{"compound": "γ-bismuth triborate", "method": "r2SCAN", "self-trapped hole (STH) binding energy [eV]": 0.59, "ε_STH − ε_VBM [eV]": 1.78}